DFT results

We ran r2SCAN molecular dynamics on the recoil ejection of HfF from the surface of monoclinic HfO2(-111), bare before 3.1 nm⁻² of HF was added (25.49 eV recoil of HfF as a whole along the outward surface normal, 5 Hf-O bonds to the surface, Hf 2.23 Å below the highest atom, 1.31 nm² cell, 0 K, single trajectory, departing fragment = kicked atoms plus any ligands still attached, minus any atoms that broke away) and found that its m_sph of the departing fragment at t = 97.3 fs is 0.00 μ_B, its m_sph of the departing fragment at t = 119.8 fs is 0.00 μ_B, its m_sph of the departing fragment at t = 143.8 fs is 0.00 μ_B, its m_sph of the departing fragment at t = 172.3 fs is 0.00 μ_B, its m_sph of the departing fragment at t = 202.3 fs is 0.00 μ_B and its m_sph of the departing fragment at t = 239.8 fs is 0.00 μ_B.